DFT results

Ir₃InAl₂ (space group P4/mmm); MS1 (remark: doubtful: it includes the strain energy of another functional's geometry); formation energy -0.68 eV per atom
Ba₂ZnBi₂ (space group Cmc2₁); DFT-LDA (remark: doubtful: it includes the strain energy of another functional's geometry); formation energy -0.74 eV per atom
KSbO3 (space group Fd-3m), As substituting for Sb, 1 in 8; r2SCAN meta-GGA; lattice constant a 10.42 Å; mean distance from the doped site to its 6 nearest neighbours 1.875 Å; change in volume per atom -2.183 %
Ra₂LuMoO₆ (space group Fm3̄m), neutral Lu-on-Ra antisite defect, cell size N_atoms = 40; r²SCAN+SOC; density of states within about 0.4 eV of the Fermi level 0.473 states/eV per atom
RuB2 (space group Pmmn), Y substituting for Ru, 1 in 8; r2SCAN meta-GGA; density of states within about 0.4 eV of the Fermi level 0.286 states/eV per atom
Ag₃PdZn₂Si₄ (space group C2); PET-OMAD-S (machine-learned potential); shear modulus (Hill average) 26.03 GPa; Young's modulus (Hill average) 71.94 GPa; highest zone-centre vibration of the computed cell 433.6 cm⁻¹; Poisson's ratio (Hill average) 0.382; longitudinal speed of sound in a polycrystal 4.543 km/s; transverse speed of sound in a polycrystal 1.986 km/s
Sn2Pt3S2Se8 (space group P3m1), neutral Sn-on-Se antisite (site 1 of 8), 45-atom cell, from the pure elements; DFT-LDA (remark: doubtful: it includes the strain energy of another functional's geometry); formation energy 0.74 eV
Sr2CdO3 (space group Imm2), neutral Cd interstitial, 30-atom cell, from the pure elements; HSE06 hybrid DFT (remark: doubtful: it includes the strain energy of another functional's geometry); formation energy 4.03 eV
Ti₃Ir₂Pd (space group P4/mmm); HSE06 hybrid DFT; computed band gap 0.00 eV
HfS₃ (space group P2₁/m), Hf-site Pd, 1 of 8 replaced; rVV10; computed widest gap near the Fermi level 0.475 eV; computed gap between filled and empty levels 0.434 eV [measured: undoped HfS3 (ZrSe3 type, P21/m): optical gap 2.8 eV (optical absorption)]
Sn2SiGe3 (space group I-4m2), (100) surface, 4.2 Å film, hydrogen-capped; HSE06 hybrid DFT; computed smallest direct gap 1.810 eV
Ag₂BrCl₃ (space group Pm); r²SCAN+D3(BJ); volume 24.6 Å³ per atom
fluorite-type PtSn2 (space group Fm-3m), (110) surface, 4.6 Å film; r2SCAN meta-GGA; surface energy 0.74 J/m²
K2NaInAs2 (space group C2/c), P substituting for As, 1 in 8; GGA-PBEsol; substitution energy 0.16 eV
CaMgSbI (space group R3̄m), two-dimensional (2D) nanosheet, 1L nanosheet; HSE06+BSE; binding energy of the lowest direct exciton 0.463 eV
Ti₄Nb₃N₇ (space group C2/m), neutral missing Nb atom (site 2 of 2), cell size N_atoms = 42; HSE06 hybrid DFT; density of states within about 0.4 eV of the Fermi level 0.271 states/eV per atom
La₂Pd₂Pb (space group P4/mbm), Pb-site Sn, 1 of 6 replaced; r2SCAN meta-GGA; lattice constant a 8.017 Å; lattice constant c 3.925 Å; mean distance from the doped site to its 14 nearest neighbours 3.469 Å; change in volume per atom -0.331 %
Fe8Pt (space group I4/mmm), (100) surface, 8.6 Å film; HISS; work function 3.73 eV
Hf₃S₃Se₂Te (space group R3), two-dimensional (2D) nanosheet, 1L nanosheet; HSEsol; computed band gap 1.13 eV
Ta₂Nb₂W₇Mo (space group P3m1), neutral missing W atom (next to 4 Ta and 4 W), 36-atom cell, μi = μi(pure element); PET-OMat-S (machine-learned potential); formation energy 3.72 eV
CrOCl (space group Pmmn), two-dimensional (2D) nanosheet, 1L nanosheet; HSE06 hybrid DFT; net magnetic moment 1.00 μB per atom
(001) ZrPtGa₂ surface (space group Pnma), film thickness 19.7 Å; MACE-MPA-0 (machine-learned potential); surface energy 1.57 J/m²
SrCaU₂O₈ (space group P2/m), neutral missing O atom (site 3 of 4), cell size N_atoms = 24; optPBE-vdW; computed widest gap near the Fermi level 2.182 eV; computed gap between filled and empty levels 0.000 eV
Pd₄AgSn, (100) thin film, roughly 8 angstroms thick, using the ordered phase's crystallographic axes, outermost palladium atoms replaced by copper; TM (remark: doubtful); density of states within about 0.2 eV of the Fermi level 0.406 states/eV per atom